Calculated properties

transition-state theory on r²SCAN+rVV10 run on x = 1.5 composition of a-SiOₓ modeled by Si44O66, one H2O molecule, bottleneck of one cell, ring = 8 Si + 6 O, d(bottleneck center–nearest atom) = 2.11 Å in the unperturbed host, guest–host d_min = 1.64 Å for H···O (remark: not checked against measurements; the glass is a bond-switching model; uncertain by an order of magnitude or more; a real film may be far more permeable) finished: log10 of the permeability in mol/(m s Pa) (that cell's, dilute gas, 200 °C) = -21.8, log10 of the permeability in mol/(m s Pa) (that cell's, dilute gas, 400 °C) = -20.0, log10 of the permeability in mol/(m s Pa) (that cell's, dilute gas, 900 °C) = -18.1
transition-state theory on r²SCAN+rVV10 run on bare Cu(111), reaction Zr(NMe2)4 → C8H23N4Zr* + H* (by C-H scission; Zr(NMe2)4 = tetrakis(dimethylamido)zirconium), 0.88 nm² cell, gas at 10 Pa (remark: this method missed its lab check on sticking probabilities; assumes that the H is carried off; crowded by its periodic images; with estimated vibrations) finished: log10 of the net rate per site in s⁻¹, ignoring competing reactions (150 °C) = 4.2, log10 of the net rate per site in s⁻¹, ignoring competing reactions (250 °C) = 4.1, log10 of the net rate per site in s⁻¹, ignoring competing reactions (350 °C) = 4.1, log10 of the net rate per site in s⁻¹, ignoring competing reactions (450 °C) = 4.0
scalar-relativistic ωB97M-V run on free pair of neutral carbon and oxygen atoms, lowest state found, impact parameter b = 0, vs. Ecm (remark: not checked against measurements) finished: distance of closest approach (at 1 eV) = 0.823 Å, distance of closest approach (at 3 eV) = 0.807 Å, distance of closest approach (at 10 eV) = 0.761 Å, distance of closest approach (at 30 eV) = 0.679 Å, distance of closest approach (at 100 eV) = 0.542 Å, distance of closest approach (at 300 eV) = 0.3825 Å
r²SCAN ΔSCF run on InGaZnO4 in the amorphous state, O atom (neighbours Ga at 1.82 Å (which has 5 O), Zn at 1.94 Å (4 O), In at 2.09 Å (5 O); 2.69 Å from the defect) at an O vacancy holding one H (charge -1; as H on metal; the missing O was bonded to 2 In and 2 Zn; nearest metals Zn at 1.6 Å, Zn at 2.2 Å, In at 2.3 Å, In at 2.6 Å and Zn at 3.1 Å) (remark: not checked against measurements; a learned potential made the glass; it may ionize in a larger cell; metals trap two of the electrons, and in HSE06 such forms are almost never as stable as charge +1; includes a lasting rearrangement of the glass; without the cell's charged background, about 0.2 eV higher per unit of positive charge) finished: core-level O 1s binding-energy shift (relative to its element's mean in the defect-free film) = -0.50 eV